Within r2SCAN+rVV10, a gain peak (mostly the umbrella of CH3 bonded to Si) in the infrared difference spectrum (after less before, reacting groups only, field normal to the surface, 20 cm-1 line width) of the step SiMe3(NMe2) → SiMe3* + NMe2* on bare α-quartz SiO2(0001) reconstructed with surface Si-O-Si bridges (1.4 nm² cell) (remark: not checked against measurements; the product may have lower forms) is found to have an infrared intensity gained (per cell, as that of one line of the same height) of 14 km/mol.